DFT results

Task: estimate the DFT-HSE06 result for Ga4NP2As in Cm.
Answer: calculated band gap 0.46 eV

Q: What does DFT (LDA) give for an antimony substitutional on iridium in CsCl-type IrAl (1/16 substitution) (remark: doubtful: it includes the strain energy of another functional's geometry)?
A: The substitution energy is 5.07 eV.

Q: What does DFT-HSE06 give for In3Ga2P3Sb2 in F222?
A: The calculated band gap is 0.61 eV.

Task: estimate the DFT-r2SCAN result for an indium substitutional on magnesium in Ca2MgZn4Ge3 (calcium magnesium zinc germanide) in P-4m2, #115 (1/4 substitution).
Answer: substitution energy 0.15 eV

Task: estimate the r²SCAN+rVV10 result for a (010) slab of PtNi3Si4 (platinum nickel silicide) in P2_1/m, #11 (t_film = 6.8 Å).
Answer: density of states within about 0.2 eV of the Fermi level 0.408 states/eV per atom

Q: What does r²SCAN0 give for a neutral S vacancy (site 1 of 2) in BaCu2S2 in Pnma (40-atom cell)?
A: The calculated widest gap near the Fermi level is 3.033 eV and the calculated gap between filled and empty levels is 3.033 eV.
In the lab, undoped BaCu2S2 (α, Pnma) shows a band gap of 2.3 eV.

Q: What does PET-OMAD-S (machine-learned potential) give for a neutral tin-on-germanium antisite defect (site 6 of 7) in SnGe13 (tin germanide) in Imm2, #44 (28-atom supercell, Ge-rich conditions)?
A: The formation energy is -0.01 eV.

Task: estimate the DFT-r2SCAN result for the Ti-Ni compound TiNi8 in I4/mmm, #139.
Answer: magnetic moment 0.37 μB per atom